First-principles data

InGa2Al3P6 (P31m, trigonal); MACE-MPA-0 (machine-learned potential); lowest optical phonon at the zone centre (negative if imaginary) 89.29 cm⁻¹
ordered ZrGe0.5Sn0.5 (P3m1, trigonal); PET-MAD-S 1.6 (machine-learned potential); lowest optical phonon at the zone centre (negative if imaginary) -60.52 cm⁻¹
B1 ZrC, uniaxially strained by +4.5% along [001]; PET-MAD-S 1.6 (machine-learned potential); lowest optical phonon at the zone centre (negative if imaginary) 267.3 cm⁻¹
Cu3GaO3 (R32, rhombohedral); MACE-MPA-0 (machine-learned potential); lowest optical phonon at the zone centre (negative if imaginary) -181.3 cm⁻¹
CdSbS2Br (C2/m), -3% uniaxial strain along [100]; GGA-PBEsol; lowest optical phonon at the zone centre (negative if imaginary) 34.52 cm⁻¹; mean electronic relative permittivity 9.288; long-wavelength refractive index (mean over directions) 3.048
Ta3Ru8Al (R3m, rhombohedral); SevenNet-0 (machine-learned potential); lowest optical phonon at the zone centre (negative if imaginary) -78.70 cm⁻¹
osbornite (TiN), uniaxially strained by +0.5% along [110]; MEAM (force field); lowest optical phonon at the zone centre (negative if imaginary) 539.3 cm⁻¹
WTeS, sheet; Stillinger-Weber (force field); lowest optical phonon at the zone centre (negative if imaginary) 94.05 cm⁻¹
ordered Ge0.25Si0.75 (R3m, rhombohedral), external pressure of 1.5 GPa; Tersoff (force field); lowest optical phonon at the zone centre (negative if imaginary) 144.0 cm⁻¹
CaSrHf2O6 (P4/mmm, tetragonal); GGA-PBEsol; lowest optical phonon at the zone centre (negative if imaginary) -138.7 cm⁻¹
perovskite KMgH3, (001) biaxial strain, ε = -0.75%; GGA-PBE; lowest optical phonon at the zone centre (negative if imaginary) 184.3 cm⁻¹
CuAu-ordered AgInSe2; GGA-PBEsol; lowest optical phonon at the zone centre (negative if imaginary) 33.40 cm⁻¹